crystal; space group; theory; result
triclinic RbAg2TiF8; P-1; HSE; calculated band gap 1.11 eV
hexagonal ZrCuAuAl; P-6m2; r²SCAN; "wavelength (dip in reflectance) 420 nm; reflectance (dip in reflectance) 44 %"
tetragonal RaCoAm2S5; I4/mcm; r²SCAN; "field gradient Vzz (Ra) -8.44 ×10²¹ V/m²; field gradient's asymmetry (Ra) 0.00; field gradient Vzz (Co) -8.48 ×10²¹ V/m²; field gradient's asymmetry (Co) 0.00; quadrupole coupling size (Co) 86.1 MHz; highest NQR line (Co) 18.5 MHz"
hexagonal Zr5Ti; P-62m; r²SCAN; "width of hyperbolic range 0.00 eV; mean interband ε2 from 800 to 2500 nm 52"
orthorhombic FeCo5Pt12; Cmmm; r²SCAN; "mean Bader basin volume (Fe) 9.3 Å³; mean Bader basin volume (Co) 9.8 Å³; mean Bader basin volume (Pt) 16.3 Å³"
tetragonal Zr4IrGa; I422; r²SCAN; "plasma frequency 2.98 eV; rms Fermi velocity 3.15 ×10⁵ m/s; resistivity times mean free path 18.8 ×10⁻¹⁶ Ω m²; lowest plasma frequency 1.78 eV; highest plasma frequency 4.50 eV; resistivity times mean free path along best axis 8.71 ×10⁻¹⁶ Ω m²"
monoclinic Ba2Fe2Ti4O13; C2/m; r2SCAN+U; "electrons per atom (filled shells, O 2p) 5.0; band centre from the valence band top (filled shells, O 2p) -2.32 eV"
tetragonal Zr2Zn; I4/mmm; r²SCAN; "permittivity at 633 nm (ε1) 1.1; permittivity at 633 nm (ε2) 23"